Calculated properties

AuCa6Zn5 (Cmmm, #65), (010) face, 15.3 Å thick; r2SCAN; D(E) averaged from about 0.2 eV below to about 0.2 eV above EF: 0.707 states/eV per atom
Sr3V2O8 (R-3m); WC (remark: doubtful: it includes the strain energy of another functional's geometry); enthalpy of formation: -3.14 eV/atom
Be2CuGaSe4 (I-42m, #121); HSE06; calculated maximum gap around the Fermi energy: 2.816 eV; calculated gap between the highest occupied and lowest unoccupied levels: 2.816 eV
SSiY2 (I41/amd, #141); SevenNet-0 (machine-learned potential); volume per atom: 23.2 A^3/atom
Li6Ba4TaNbN8 (C2); MS0 (remark: doubtful); electron band mass: 0.99 m_e
Zr2VCo3 (P63/mmc); PBEsol; calculated band gap: 0.00 eV
Pb2S3Sn (Imm2, #44), (010) face, 8.8 Å thick; sX-LDA; calculated smallest direct gap: 0.542 eV
Y4AsSe3 (Cmmm), neutral Se interstitial, 32-atom cell; r2SCAN; maximum change in position of a host atom: 0.521 Å
CoFe4MnNi2Pd2Pt2 (Pm, #6); r2SCAN; magnetic moment: 1.73 Bohr magnetons per atom
Ge3SeSn2Te4 (R3m, #160), (11-20) face, 6.5 Å thick; HSE06 (remark: doubtful: the cell's symmetry or starting geometry may have kept it from a lower structure); calculated smallest direct gap: 1.056 eV
AlCrMnTi (F-43m, #216), (110) face, 8.4 Å thick; LDA; D(E) averaged from about 0.2 eV below to about 0.2 eV above EF: 1.234 states/eV per atom; spin polarization P close to the Fermi level: -21.81 %; maximum site-projected spin moment: 2.666 Bohr magnetons
AuLaYZn (P4mm, #99), neutral interstitial Au, 32-atom simulation cell, with respect to the elemental phases; HSE06 (remark: doubtful: it includes the strain energy of another functional's geometry); formation energy E_f: 0.60 eV
FeW3B4 (Pc); MACE-MPA-0 (machine-learned potential); bulk modulus B: 327 GPa
Zn6S5Se (P31m), (10-10) surface, 11.4 Å film; PET-OMAD-S (machine-learned potential); surface energy per unit area: 0.45 J/m^2
Au3Pd7Zn2 (Fmmm, #69), substitutional Ga impurity at the Zn site, site fraction 1/6; r2SCAN; cell length a: 5.705 Å; b: 7.470 Å; c lattice constant: 17.28 Å; average distance from the impurity site to the 12 nearest atoms: 2.779 Å; volume change per atom: 0.206 %
Mg3Os6Ta2Ti (Cmmm, #65); MS0; volume per atom: 15.0 A^3/atom
Ir4La2SbSn3 (P-4m2, #115), neutral O at an interstitial site, 30-atom simulation cell, with respect to the elemental phases; HSE06 (remark: doubtful: it includes the strain energy of another functional's geometry); formation energy E_f: -1.88 eV
KAuBr6 (P-1), neutral Br vacancy (3-fold site), 32-atom cell; M06-SX; calculated maximum gap around the Fermi energy: 1.945 eV; calculated gap between the highest occupied and lowest unoccupied levels: 1.945 eV; total magnetic moment per cell: 1 Bohr magnetons; maximum site-projected spin moment: 0.351 Bohr magnetons
LaPd4Ag2 (I4/mmm), Au substituting for Ag, 1 in 8; OFR2; D(E) averaged from about 0.4 eV below to about 0.4 eV above EF: 0.404 states/eV per atom
CuSbSe3Sn (P21/m, #11); SevenNet-0 (machine-learned potential) (remark: doubtful: it relaxed to a cell whose proportions differ from the given one's by over 8%); enthalpy of formation: -0.28 eV/atom
ordered Cd0.5Zn0.5O (Pna21, #33), (010) face, 3.4 Å thick; HSE06+BSE; lowest direct exciton binding energy: 1.739 eV; lowest bright exciton energy: 1.766 eV
S4SnTi (Imma, #74), (110) face, 10.0 Å thick; WC; ionization energy: 6.25 eV
AuSn4Sb3 (Pmn21), Li substituting for Sn (site 1 of 3), 1 in 16; r²SCAN+SOC (remark: doubtful: it includes the strain energy of another functional's geometry); substitution energy E_sub: -0.80 eV
CdHgTe2 (P3m1), Au substituting for Hg (site 2 of 2), 1 in 8; PBEsol (remark: doubtful: the moment doesn't fit the electron count, so bands are partly filled on this k-mesh); total magnetic moment per cell: 0.523 Bohr magnetons; maximum site-projected spin moment: 0.057 Bohr magnetons
Fe2Lu (P63/mmc, #194); PBEsol; cell length a: 4.952 Å; c lattice constant: 8.085 Å
As2Ga3P (P3m1, #156), substitutional Te impurity at the P site (site 2 of 2), Te doping level: 25%; MS2 (remark: doubtful); total magnetic moment per cell: 0.232 Bohr magnetons; maximum site-projected spin moment: 0.032 Bohr magnetons
GaLa5Se4 (I4/m, #87); MACE-MPA-0 (machine-learned potential); bulk modulus B: 63 GPa
W2Mo13 (P-1); PBEsol; elastic Debye temperature θD: 448.6 K
YNiCu (Pmma), (110) surface, 9.4 Å film; MACE-MPA-0 (machine-learned potential); surface energy per unit area: 1.14 J/m^2
Ga2Ni2Sr (P4/nmm, #129), (100) face, 8.4 Å thick; SevenNet-l3i5 (machine-learned potential); surface energy per unit area: 0.69 J/m^2
ordered Mg0.5Zn0.5Se (P3m1, #156), substitutional P impurity at the Se site (next to 1 Mg and 3 Zn), site fraction 1/18; r2SCAN; substitution energy E_sub: 2.61 eV
Br6Cs2Np (Fm-3m, #225), (111) face, 12.7 Å thick; PBEsol; magnetic moment: 0.33 Bohr magnetons per atom